Formula  Symmetry  System  Theory  Result
CrRb₂Cl₂Br₂  I4/mmm, No. 139  at the lattice parameters of Rb₂MgCl₂Br₂  SevenNet-l3i5 (machine-learned potential)  modulus of rigidity (Hill average) 3.91 GPa; E_VRH 10.67 GPa; elastic constant C11 22.76 GPa; elastic constant C12 13.98 GPa; elastic constant C13 6.95 GPa; elastic constant C33 18.55 GPa
MoNi₃ intermetallic  Pm3̄n, No. 223  -  r2SCAN  modulus of rigidity (Hill average) 46.59 GPa; E_VRH 131.6 GPa; E − E(Pmmn) 58.30 meV per atom; VRH Poisson's ratio 0.412
C₄H₅AsO₄S  P1̄, No. 2  -  r2SCAN+rVV10  modulus of rigidity (Hill average) 4.28 GPa; E_VRH 11.36 GPa; VRH Poisson's ratio 0.328
MoFeY₂CSi₂  Cm, No. 8  -  PET-OMat-S (machine-learned potential)  modulus of rigidity (Hill average) 62.93 GPa; E_VRH 161.7 GPa; VRH Poisson's ratio 0.284; longitudinal sound velocity v_l (polycrystalline) 6.042 km s⁻¹; speed of sound (shear waves, polycrystal) 3.316 km s⁻¹; θ_D from elastic constants 432.4 K